Calculated properties

Within BEEF-vdW, neutral V_Cu (site 2 of 3) in tetragonal Sr2Cu4AsSb3 [P-4m2, tetragonal] (30-atom supercell, referenced to the pure elements) (remark: doubtful: it includes the strain energy of another functional's geometry) is found to have a formation energy of 0.22 eV.
Within BEEF-vdW, neutral O_i in cubic Ti6PtIn [Pm-3, cubic] (32-atom supercell, referenced to the pure elements) (remark: doubtful: it includes the strain energy of another functional's geometry) is found to have a formation energy of -3.86 eV.
Neutral V_C (site 2 of 6) in monoclinic Si2C3 [Cm, monoclinic] (50-atom supercell, Si-rich conditions) was studied in PET-OMat-S+D3(BJ) (machine-learned potential), where its formation energy equals 3.27 eV.
Within r²SCAN+D3(BJ)-ATM, neutral V_Cl in monoclinic ZrCl2I2 [P2/c, monoclinic] (30-atom supercell, referenced to the pure elements) (remark: doubtful: it includes the strain energy of another functional's geometry) is found to have a formation energy of 3.99 eV.
Neutral F_i in trigonal FrAgGeF6 [P312, trigonal] (27-atom supercell, referenced to the pure elements) was studied in GGA-PBEsol, where its formation energy equals -1.11 eV.
Within HSE06, neutral V_Te in a sheet of GeTe (32-atom supercell, Te-rich conditions) (remark: doubtful: it includes the strain energy of another functional's geometry) is found to have a formation energy of 2.35 eV.
Neutral V_Al in hexagonal Mg3AlB8 [P6/mmm, hexagonal] (48-atom supercell, referenced to the pure elements) was studied in r²SCAN, where its formation energy equals 2.17 eV.
Within vdW-DF3-opt2, neutral Ga_Hf (site 1 of 2) in rhombohedral Hf2GaN [R3m, rhombohedral] (28-atom supercell, referenced to the pure elements) (remark: doubtful: it includes the strain energy of another functional's geometry) is found to have a formation energy of 2.83 eV.
Neutral Pd_Se in rhombohedral Pd2Se3 [R-3c, rhombohedral] (30-atom supercell, Se-rich conditions) was studied in LDA (remark: doubtful: it includes the strain energy of another functional's geometry), where its formation energy equals 2.24 eV.
Within GGA-PBEsol, neutral V_Pb (next to 3 Se and 3 Te) in triclinic Pb3SeTe2 [P-1, triclinic] (24-atom supercell, referenced to the pure elements) is found to have a formation energy of 2.02 eV.
Neutral He_i in tetragonal LaSnBi2 [P4/mmm, tetragonal] (32-atom supercell, referenced to the pure elements) was studied in r²SCAN, where its formation energy equals 1.35 eV.
Within r²SCAN, neutral Cu_i in tetragonal RbAuC2 [P4/mmm, tetragonal] (32-atom supercell, referenced to the pure elements) is found to have a formation energy of 1.61 eV.
Neutral V_Ru in tetragonal MgRuFeP2 [I-4m2, tetragonal] (25-atom supercell, referenced to the pure elements) was studied in LDA (remark: doubtful: it includes the strain energy of another functional's geometry), where its formation energy equals 1.48 eV.
Neutral V_Cd (next to 2 S and 2 Se) in orthorhombic Cd4SSe3 [Pmm2, orthorhombic] (32-atom supercell, referenced to the pure elements) was studied in GGA-PBEsol, where its formation energy equals 3.53 eV.
Neutral V_Ti (13-fold site) in tetragonal Ti2Ru [P4/mmm, tetragonal] (24-atom supercell, Ti-rich conditions) was studied in GGA-PBEsol, where its formation energy equals 3.17 eV.
Neutral V_In (site 2 of 7) in monoclinic In7GaSe7S [Pm, monoclinic] (32-atom supercell, referenced to the pure elements) was studied in PBEsol+D3(BJ) (remark: doubtful: it includes the strain energy of another functional's geometry), where its formation energy equals 2.67 eV.
A neutral S vacancy (site 4 of 5) in Hf2Sn3S10 [P-3m1] (45-atom cell, from the pure elements) was studied in r²SCAN+D3(BJ), where its formation energy equals 1.99 eV.
Within r²SCAN, a neutral He interstitial in MgY2Rh [P4/mmm] (32-atom cell, from the pure elements) is found to have a formation energy of 1.83 eV.
Neutral V_Au (site 3 of 5) in tetragonal Au12AgZn3 [P4/mmm, tetragonal] (32-atom supercell, referenced to the pure elements) was studied in LDA (remark: doubtful: it includes the strain energy of another functional's geometry), where its formation energy equals 1.60 eV.
Within r²SCAN+D3(BJ), neutral V_Ti in tetragonal TiRuRhZn [P4mm, tetragonal] (32-atom supercell, referenced to the pure elements) is found to have a formation energy of 5.18 eV.
Within GGA-PBEsol, neutral V_Ge (site 1 of 3) in trigonal YNi6Ge6 [P-31m, trigonal] (39-atom supercell, referenced to the pure elements) is found to have a formation energy of 1.59 eV.
Neutral V_Mo (site 4 of 4) in trigonal Mo4S5Se3 [P3m1, trigonal] (36-atom supercell, referenced to the pure elements) was studied in LDA (remark: doubtful: it includes the strain energy of another functional's geometry), where its formation energy equals 5.90 eV.
Within GGA-PBEsol, neutral V_Cu in monoclinic CsSc3Cu2Te6 [C2/m, monoclinic] (36-atom supercell, referenced to the pure elements) is found to have a formation energy of 0.32 eV.
Within HSE06, a neutral Li interstitial in CuBi3O6 [P2/m] (40-atom cell, from the pure elements) (remark: doubtful: it includes the strain energy of another functional's geometry) is found to have a formation energy of -1.36 eV.
Neutral Pt_Ni in trigonal Fe2Co2PtNi [P3m1, trigonal] (36-atom supercell, referenced to the pure elements) was studied in GGA-PBEsol, where its formation energy equals 0.24 eV.
Neutral V_C (site 3 of 3) in monoclinic Ti5Nb3C4 [Cm, monoclinic] (24-atom supercell, referenced to the pure elements) was studied in r²SCAN, where its formation energy equals 2.84 eV.
Within r²SCAN, neutral V_Te in rhombohedral Sc2BiTe [R3m, rhombohedral] (28-atom supercell, referenced to the pure elements) is found to have a formation energy of 4.05 eV.
A neutral Hf vacancy (site 2 of 2) in Hf2WIrO8 [Cmm2] (24-atom cell, from the pure elements) was studied in HSE06 (remark: doubtful: it includes the strain energy of another functional's geometry), where its formation energy equals 8.64 eV.
Neutral In_Pd in tetragonal HfPd2In [P4/mmm, tetragonal] (32-atom supercell, referenced to the pure elements) was studied in r²SCAN+SOC, where its formation energy equals 1.54 eV.
Within PET-OMat-S (machine-learned potential), neutral V_Rh in rhombohedral Ba8Rh3Ag [R-3m, rhombohedral] (24-atom supercell, referenced to the pure elements) is found to have a formation energy of 0.12 eV.
Within HSE06, neutral Rh_Nb in tetragonal NbRh2Pt [P4/mmm, tetragonal] (32-atom supercell, referenced to the pure elements) (remark: doubtful: it includes the strain energy of another functional's geometry) is found to have a formation energy of 3.34 eV.
Within r²SCAN, neutral Zn_In in cubic ZrRhZnIn [F-43m, cubic] (32-atom supercell, referenced to the pure elements) is found to have a formation energy of 0.39 eV.